First-principles data

SrZn3 in R-3m, no. 166 by DFT-r2SCAN → formation energy -0.24 eV per atom